Calculated properties

When an O atom (bonded to 1 In, 1 Ga and 2 Zn; 2.72 Å from the defect) at interstitial H (charge -1; as a hydroxyl; nearest metals Zn at 2.3 Å, Zn at 2.5 Å, Zn at 2.6 Å, In at 2.7 Å and Ga at 3.3 Å) in amorphous InGaZnO$_4$ is calculated with HSE06 on r²SCAN geometries (remark: such values missed their lab check; a learned potential made the glass; it may ionize in a larger cell; metals trap two of the electrons, and in HSE06 such forms are almost never as stable as charge +1), the nuclear quadrupole coupling constant C_Q of ¹⁷O is 2.14 MHz.